Computed values

compound & symmetry & case & functional & remark & result \\
\hline
ordered Mg$_{0.5}$Cd$_{0.5}$SnO$_{3}$ & R3 & - & GGA-PBEsol & - & static k value 11.6 \\
ordered TiSe$_{0.5}$Te$_{1.5}$ & P3m1 & - & PBE+D3(BJ) & - & enthalpy of formation -0.68 eV/atom \\
Au5 Cu1 Sn2 & Pmm2 & - & r²SCAN+rVV10 & doubtful: it includes the strain energy of another functional's geometry & enthalpy of formation 0.00 eV/atom \\
vacancy-ordered double perovskite Rb2PtBr6 & Fm-3m & on the lattice of K2PtBr6 & HSE06@PBE & - & computed band-gap energy 2.17 eV \\
zincblende SiC & - & - & PW91 & doubtful: it includes the strain energy of another functional's geometry & E − E(P63mc) -0.32 meV per atom \\
As2 Cd1 & I4$_{1}$22 & under biaxial strain of +2% in the (001) plane & PET-OMAD-S (machine-learned potential) & - & elastic strain energy 3.104 meV per atom; average in-plane stress (tensile positive) 0.995 GPa \\
CuZn2InSe4 & I-42m & at 1.5 GPa & PET-MAD-S 1.6+D3(BJ) (machine-learned potential) & - & atomic volume 22.7 Å³/atom \\
In1 Na1 Te2 & I4/mcm & - & PBEsol+D3(BJ) & - & hole effective mass (harmonic mean over directions) 0.484 m_e \\